According to DFT-r2SCAN, Nb incorporated on the Ti sublattice (Nb_Ti) (3-fold site) in Ti2W2C3 (R3m, #160) (sublattice concentration 1/8) has a DOS within ~0.4 eV of E_F of 0.389 states/eV per atom.

According to optPBE-vdW, RuCoRh (Pmm2, #25) has a DOS within ~0.4 eV of E_F of 1.352 states/eV per atom, a spin polarization near E_F of -8.83 % and a maximum site-projected spin moment of 1.233 μ_B.

According to r²SCAN+SOC, the CaPtAl4 (1 1 0) surface (Cmcm, #63) (12.1 Å slab) has a DOS within ~0.2 eV of E_F of 0.343 states/eV per atom.

At the rev-vdW-DF2 level, Sn incorporated on the Te sublattice (Sn_Te) in PtTe (R-3m, #166) (sublattice concentration 1/14) shows a DOS within ~0.4 eV of E_F of 0.454 states/eV per atom.

At the DFT-HSE06 level, the SrY4Se5 (1 1 0) surface (C2/m, #12) (7.7 Å slab) (remark: doubtful: it includes the strain energy of another functional's geometry) shows an E_surf of 0.88 J/m2.

At the DFT-r2SCAN level, the (11-20) surface of SrPtO3 (R-3) (11.1 Å film) shows an electron affinity of 3.80 eV.

According to DFT-HSE06, the SrZn2 (10-11) surface (P6/mmm, #191) (14.2 Å slab) has an electron work function of 2.61 eV.

According to DFT-r2SCAN, Mg6ZnIn2 (P-62m) has a DOS within ~0.4 eV of E_F of 0.363 states/eV per atom.

According to DFT-r2SCAN, a neutral Ba-on-As antisite (Ba_As) in Ba2As (Fm-3m, #225) (supercell of 24 atoms, under arsenic-rich conditions) has an E_form of 7.43 eV.

According to SevenNet-0 (machine-learned potential), CoIn5 (I4/mcm, #140) has an E_f of 0.03 eV atom⁻¹.

According to MS-B86bl, the SrPd2Sb2 (1 0 0) surface (P4/nmm, #129) (9.3 Å slab) has a DOS within ~0.2 eV of E_F of 0.448 states/eV per atom.

According to DFT-r2SCAN, NiPtAl4 (P4/mmm) has a DOS within ~0.4 eV of E_F of 0.402 states/eV per atom.